Computed values

elementary step HCOOH* → HCOO* + H* on CH2CHCH2-covered Ir(111) with 2.9 preadsorbed CH2CHCH2 per nm², 1.03 nm² surface supercell | RPBE//rev-vdW-DF2 (remark: the reactant is unbound in this method, so this means little) | activation energy from the adsorbed reactant: 0.21 eV
(CH3)3CNH2* dissociation to CH3C(CH2)(CH3)NH2* and H* on the Mo(110) surface with 2.3 preadsorbed EtCp ligands per nm², 1.75 nm² surface supercell | rev-vdW-DF2 (remark: this method missed its lab check on clean surfaces' barriers) | activation energy from the adsorbed reactant: 0.77 eV
dissociation of adsorbed H2O2 into adsorbed OOH and H on Rh(111) with 1.9 preadsorbed Cp ligands per nm², 1.57 nm² surface supercell | RPBE//rev-vdW-DF2 (remark: a reactant or product has no intact minimum; further bonds break past the saddle) | activation energy from the adsorbed reactant: 0.61 eV
elementary step SiH(CH3)3* → SiH(CH3)2* + CH3* on Ru(0001) at an Cl precoverage of 5.9 nm⁻², 1.02 nm² surface supercell | optB88-vdW//rev-vdW-DF2 (remark: the same calculation in rev-vdW-DF2 missed its lab check on clean surfaces' barriers; the barrier may be too high, as the path starts above the reactants' lowest state; only an estimate, as no saddle converged) | activation energy from the adsorbed reactant: 0.85 eV